Computed values

- (010)-oriented Sc3As2 surface [Pnma], film 5.8 angstroms in thickness: DFT (r2SCAN) density of states N(E) averaged over approximately E_F ± 0.2 eV 1.062 states/eV per atom
- (100)-oriented BaZn2InSn surface [P4/nmm], film 7.0 angstroms in thickness: hybrid DFT (HSE06) density of states N(E) averaged over approximately E_F ± 0.2 eV 0.378 states/eV per atom
- (010)-oriented Pd6AuZn2 surface [Fmmm], film 10.9 angstroms in thickness: r2SCAN+SOC density of states N(E) averaged over approximately E_F ± 0.2 eV 0.543 states/eV per atom
- TaSe2 [R-3m], two-dimensional crystal, 1-layer-thick film: HSEsol density of states N(E) averaged over approximately E_F ± 0.2 eV 0.490 states/eV per atom
- (100)-oriented CaIr2GaSi surface [P4/nmm], film 6.2 angstroms in thickness: SCAN+rVV10 density of states N(E) averaged over approximately E_F ± 0.2 eV 0.422 states/eV per atom
- (10-10)-oriented D019 Ti3In surface [P6_3/mmc], film 5.1 angstroms in thickness: v2-sregTM density of states N(E) averaged over approximately E_F ± 0.2 eV 1.196 states/eV per atom
- (110)-oriented Sc5Ag4Zn surface [P4/mmm], film 9.5 angstroms in thickness: hybrid DFT (HSE06) density of states N(E) averaged over approximately E_F ± 0.2 eV 0.761 states/eV per atom
- (010)-oriented Ti5In surface [Amm2], film 4.4 angstroms in thickness: DFT-PBEsol density of states N(E) averaged over approximately E_F ± 0.2 eV 1.694 states/eV per atom
- (10-11)-oriented ScCo6Ge6 surface [P6/mmm], film 11.3 angstroms in thickness: hybrid DFT (HSE06) density of states N(E) averaged over approximately E_F ± 0.2 eV 0.334 states/eV per atom
- ScRu4Sn6 [I-42m], (100) surface, 10.2 Å film: DFT (LDA) density of states N(E) averaged over approximately E_F ± 0.2 eV 0.675 states/eV per atom
- (110)-oriented In5Sn6 surface [C2/m], film 10.8 angstroms in thickness: hybrid DFT (HSE06) density of states N(E) averaged over approximately E_F ± 0.2 eV 0.364 states/eV per atom
- (101)-oriented Nb2Rh surface [I4/mcm], film 8.0 angstroms in thickness: hybrid DFT (HSE06) density of states N(E) averaged over approximately E_F ± 0.2 eV 0.850 states/eV per atom
- Ti4Fe2As3, (010) film, about 11 Å thick ({10-10} on the underlying hexagonal axes), with Zr for the outermost Ti: hybrid DFT (HSE06) density of states N(E) averaged over approximately E_F ± 0.2 eV 0.291 states/eV per atom, spin polarisation in the vicinity of the Fermi level -40.88 %, largest atomic spin magnetic moment 3.005 μB
- Ti2Nb2In, (010) surface slab, ca. 11 Å thick, in the ordered crystal's own setting: HISS density of states N(E) averaged over approximately E_F ± 0.2 eV 0.826 states/eV per atom
- Ti3W2Zn [P4/mmm]: hybrid DFT (HSE06) density of states N(E) averaged over approximately E_F ± 0.2 eV 0.925 states/eV per atom
- (001)-oriented Li2AuSn2 surface [I4_1/amd], film 14.7 angstroms in thickness: hybrid DFT (HSE06) density of states N(E) averaged over approximately E_F ± 0.2 eV 0.358 states/eV per atom
- (100)-oriented V3Mo4 surface [I4/mmm], film 7.6 angstroms in thickness: DFT (LDA) density of states N(E) averaged over approximately E_F ± 0.2 eV 0.993 states/eV per atom
- (001)-oriented FePd3Au surface [C2/c], film 9.0 angstroms in thickness: DFT-PBEsol density of states N(E) averaged over approximately E_F ± 0.2 eV 0.801 states/eV per atom, spin polarisation in the vicinity of the Fermi level -62.26 %, largest atomic spin magnetic moment 3.352 μB
- (100)-oriented CaNiCN surface [P4/nmm], film 6.8 angstroms in thickness: hybrid DFT (HSE06) (remark: doubtful: the average over energy may be far from the value at the Fermi level itself, and can even change the other way) density of states N(E) averaged over approximately E_F ± 0.2 eV 0.285 states/eV per atom
- HfVS2Te2 [P2/m], two-dimensional crystal, 1-layer-thick film: DFT (r2SCAN) density of states N(E) averaged over approximately E_F ± 0.2 eV 0.412 states/eV per atom, spin polarisation in the vicinity of the Fermi level 62.57 %, largest atomic spin magnetic moment 1.489 μB
- (11-20)-oriented SrCu surface [R-3m], film 6.4 angstroms in thickness: hybrid DFT (HSE06) density of states N(E) averaged over approximately E_F ± 0.2 eV 0.540 states/eV per atom
- (100)-oriented Zr2PtGe2 surface [P4/mbm], film 13.1 angstroms in thickness: DFT-PBEsol density of states N(E) averaged over approximately E_F ± 0.2 eV 0.573 states/eV per atom
- V5Mo4 [I4/mmm], (110) surface, 6.4 Å film: optPBE-vdW density of states N(E) averaged over approximately E_F ± 0.2 eV 1.255 states/eV per atom
- (001)-oriented IrPd8 surface [I4/mmm], film 5.8 angstroms in thickness: DFT-PBEsol density of states N(E) averaged over approximately E_F ± 0.2 eV 2.127 states/eV per atom